DFT results

- PbCdSSe in R3m, No. 160: DFT (PBEsol) V/N 24 Å³ per atom
- Ga7PAs6 in R3m, No. 160, (0001) plane strained biaxially by -1.2%: PET-MAD-S 1.6 (machine-learned potential) V/N 22 Å³ per atom